Si2Ge2N4SO in No. 8, m/n superlattice, m = 1, n = 1 / HSE06 / mean distance from Ge to its 3 nearest neighbours: 1.799 Å / mean distance from Si to its 3 nearest neighbours: 1.731 Å